| Crystal | Space group | Case | Method | Remark | Work function [eV] | experiment |
|---|---|---|---|---|---|---|
| HfPtSe₂Te₂ | Pm | 2D sheet, 2 layers | optB88-vdW | doubtful | 4.43 | - |
| beta-MnO2 | P42/mnm | (001) surface, 7.1 Å film | DFT-PBEsol | not the ground state | 5.57 | MnO2 (β, P42/mnm): work function 5.38 eV (pyrolytic, high vacuum after heat treatment) |
| TaNb intermetallic | Cmmm | (010) surface plane, 13.9 Å film | DFT-PBEsol | - | 4.72 | - |
| Ta2Nb3N5 | C2 | (100) surface, 15.5 Å film | DFT-PBE | - | 3.21 | - |
| W₂MoGe₂Si₄ | Imm2 | (010) surface plane, 9.8 Å film | DFT-PBE | - | 4.80 | - |
| 2H-gold | - | (0001) surface plane, 21.9 Å film | DFT-PBE | - | 5.19 | Au (Fm-3m): work function 5.31 eV (photoelectric) |
| FeCoB | Fmmm | (110) surface, 3.6 Å film | DFT-PBE | - | 4.33 | - |
| Au₂InSb (gold indium antimonide) | P2₁/m | (010) surface plane, 8.6 Å film | r²SCAN+SOC | - | 4.30 | - |
| CoCu intermetallic | P6̄m2 | (112̄0) surface plane, 3.7 Å film | DFT-PBE | - | 4.47 | - |
| WMoC₂S₂ | Cm | (010) surface plane, 3.7 Å film | DFT (LDA) | - | 5.45 | - |
| cubic BAs | F-43m | (110) surface, 5.1 Å film | DFT (r2SCAN) | - | 5.70 | - |
| LaIrSi₃ (lanthanum iridium silicide) | I4mm | (100) surface plane, 4.3 Å film | vdW-DF2 | - | 4.03 | - |
| YRh₂Ge₂ (yttrium rhodium germanide) | I4/mmm | (100) surface plane, 6.1 Å film | r²SCAN+rVV10 | - | 4.29 | - |
| delta′-Ti2N | I41/amd | (110) surface, 5.8 Å film | DFT-PBE | - | 3.11 | - |
| TiNbRu2 | Fm-3m | (110) surface, 4.4 Å film | DFT (LDA) | - | 4.58 | - |
| PtCu₄ intermetallic | Immm | (001) surface plane, 13.0 Å film | DFT-PBEsol | - | 4.44 | - |